{"formula": "indium monophosphide", "case": "(110)-cut slab, about 8 Å thick, with Al for the outermost In", "xc": "PBEsol", "work function [eV]": 5.07}